Computed values

HSE06 hybrid DFT predicts that a neutral C interstitial in Mo7Ag [P4/mmm] (32-atom cell) has a near-Fermi-level density of states (DOS, window half-width ≈ 0.4 eV) of 0.591 states/eV per atom.
BEEF-vdW predicts that Rh2Ni2Cu3 [C2/m] has a near-Fermi-level density of states (DOS, window half-width ≈ 0.4 eV) of 0.989 states/eV per atom, a DOS spin polarization near EF of -34.71 % and a largest single-site spin moment (m_max) of 0.753 Bohr magnetons.
LAK predicts that Nb substituting for Al in tau-MnAl [P4/mmm] (25% Nb) has a near-Fermi-level density of states (DOS, window half-width ≈ 0.4 eV) of 0.386 states/eV per atom, a DOS spin polarization near EF of 1.63 %, a net spin magnetic moment per cell of 12.3 Bohr magnetons and a largest single-site spin moment (m_max) of 3.612 Bohr magnetons.
r²SCAN-L predicts that trigonal SnTaSSe3 [P3m1] has a near-Fermi-level density of states (DOS, window half-width ≈ 0.4 eV) of 0.332 states/eV per atom.
HSEsol predicts that trigonal WNbS3Se [P3m1] has a near-Fermi-level density of states (DOS, window half-width ≈ 0.4 eV) of 0.323 states/eV per atom.
GGA-PBEsol gives a neutral Nb vacancy in Ba3YNb2O9 [P-3m1] (30-atom cell) a near-Fermi-level density of states (DOS, window half-width ≈ 0.4 eV) of 0.720 states/eV per atom.
r2SCAN meta-GGA predicts that tetragonal CoHfGe2 [P4/nmm] has a near-Fermi-level density of states (DOS, window half-width ≈ 0.4 eV) of 0.469 states/eV per atom.
vdW-DF-cx gives a neutral vacant In site (VIn) in monoclinic Bi2In2Sr2As [C2/m] (28-atom cell) a near-Fermi-level density of states (DOS, window half-width ≈ 0.4 eV) of 0.340 states/eV per atom.
AM05 gives rhombohedral Al7Ag2La3 [R-3m] a near-Fermi-level density of states (DOS, window half-width ≈ 0.4 eV) of 0.422 states/eV per atom.
r²SCAN+D3(BJ)-ATM gives monoclinic VB3 [C2/m] a near-Fermi-level density of states (DOS, window half-width ≈ 0.4 eV) of 0.171 states/eV per atom.
GGA-PBEsol gives a neutral vacant Co site (VCo) (site 5 of 5) in orthorhombic Ni5Co7 [Pmm2] (36-atom cell) a near-Fermi-level density of states (DOS, window half-width ≈ 0.4 eV) of 1.167 states/eV per atom, a DOS spin polarization near EF of -63.16 %, a net spin magnetic moment per cell of 42.87 Bohr magnetons and a largest single-site spin moment (m_max) of 1.754 Bohr magnetons.
HSE06 hybrid DFT gives monoclinic La6As2S [C2/m] a near-Fermi-level density of states (DOS, window half-width ≈ 0.4 eV) of 0.763 states/eV per atom.